DFT results

Crystal, Case, Functional, Remark, Result
gas-phase silylation reaction IrCl3 + SiH2Cl2 → Ir(SiHCl2)Cl2 + HCl, -, ωB97X-D3(BJ), -, "relative entropy of the step-1-of-2 transition state with respect to the separated reactants at 298 K and 1 bar, triplet pathway -179.0 J/(mol K); zero-point term in the enthalpy of activation of step 1 of 2 on the triplet pathway, referenced to separated reactants 1.1 kJ/mol"
gas-phase silylation reaction IrCl(CO)3 + Si2Cl6 → Ir(SiCl3)(CO)3 + SiCl4, -, ωB97X-D3(BJ), -, relative entropy ΔS of the singlet TS in step 2 of 2 at 298 K and 1 bar (separated reactants as zero) -204.1 J/(mol K); vibrational zero-point term in H(TS) − H(separated reactants) for elementary step 2 of 2 along the singlet route 1.9 kJ/mol
gas-phase ligand exchange Pt(CH3)2(cod) + AlI3 → Pt(CH3)(cod)I + Al(CH3)I2, "cod: 1,5-cyclooctadiene", ωB97X-D3(BJ), -, "transition-state entropy at 298 K and 1 bar relative to the separated reactants, singlet path -201.1 J/(mol K); zero-point energy correction to the transition-state enthalpy relative to separated reactants, singlet pathway 3.8 kJ/mol"
vapor-phase conversion of ZrCl4 and SiF4 into ZrCl3F and SiClF3 by exchange of ligands, -, ωB97X-D3(BJ), -, "transition-state entropy at 298 K and 1 bar relative to the separated reactants, singlet path -152.3 J/(mol K); zero-point energy correction to the transition-state enthalpy relative to separated reactants, singlet pathway 1.9 kJ/mol"
gas-phase reaction Si(OCH3)3(CH2CH2CH3) + cyclo[NHSiH2NHSiH2] → Si(OCH3)2(CH2CH2CH3)(NHSiH2NHSiH2OCH3), second reactant: a molecular model of a silazane ring of two Si; surface modeled: silicon nitride, ωB97X-D3(BJ), a structure keeps a stray imaginary mode, relative entropy ΔS of the singlet TS in step 2 of 2 at 298 K and 1 bar (separated reactants as zero) -238.1 J/(mol K); vibrational zero-point term in H(TS) − H(separated reactants) for elementary step 2 of 2 along the singlet route 15.3 kJ/mol
gas-phase ligand exchange Ru(MeCp)2 + AlCl3 → Ru(MeCp)Cl + Al(MeCp)Cl2, -, ωB97X-D3(BJ), -, relative entropy ΔS of the singlet TS in step 1 of 2 at 298 K and 1 bar (separated reactants as zero) -174.0 J/(mol K); vibrational zero-point term in H(TS) − H(separated reactants) for elementary step 1 of 2 along the singlet route -0.3 kJ/mol
gas-phase oxygen transfer Rh(EtCp) + N2O → RhO(EtCp) + N2, -, ωB97X-D3(BJ), spin-contaminated, "transition-state entropy at 298 K and 1 bar relative to the separated reactants, singlet path -170.5 J/(mol K); zero-point energy correction to the transition-state enthalpy relative to separated reactants, singlet pathway 0.2 kJ/mol"
gas-phase ligand exchange Rh(EtCp)(cod) + AlH3 → RhH(cod) + AlH2(EtCp), "cod: 1,5-cyclooctadiene", ωB97X-D3(BJ), -, relative entropy ΔS of the singlet TS in step 1 of 2 at 298 K and 1 bar (separated reactants as zero) -163.5 J/(mol K); vibrational zero-point term in H(TS) − H(separated reactants) for elementary step 1 of 2 along the singlet route 7.1 kJ/mol
oxidative addition Mo(CH2CHCHCH2)2(g) + SiH2Cl2(g) → Mo(CH2CHCHCH2)2(SiH2Cl)Cl(g), -, ωB97X-D3(BJ), -, relative entropy ΔS of the singlet TS in step 2 of 2 at 298 K and 1 bar (separated reactants as zero) -218.5 J/(mol K); vibrational zero-point term in H(TS) − H(separated reactants) for elementary step 2 of 2 along the singlet route 13.2 kJ/mol
oxidative addition RhH(PF3)3(g) + SiH4(g) → RhH2(SiH3)(PF3)3(g), -, ωB97X-D3(BJ), -, relative entropy ΔS of the singlet TS in step 2 of 2 at 298 K and 1 bar (separated reactants as zero) -157.3 J/(mol K); vibrational zero-point term in H(TS) − H(separated reactants) for elementary step 2 of 2 along the singlet route 7.3 kJ/mol
vapor-phase conversion of RuHF4 and BH3 into RuH2F3 and BH2F by exchange of ligands, -, ωB97X-D3(BJ) (ωB97X-V for some structures), -, "transition-state entropy at 298 K and 1 bar (relative to the separated reactants, quartet path, step 2 of 2) -126.0 J/(mol K); zero-point contribution to the transition-state enthalpy (relative to the separated reactants, quartet path, step 2 of 2) 4.3 kJ/mol"
vapor-phase conversion of TiBr4 and In(CH3)3 into Ti(CH3)Br3 and In(CH3)2Br by exchange of ligands, -, ωB97X-D3(BJ), -, "transition-state entropy at 298 K and 1 bar relative to the separated reactants, singlet path -187.4 J/(mol K); zero-point energy correction to the transition-state enthalpy relative to separated reactants, singlet pathway 5.3 kJ/mol"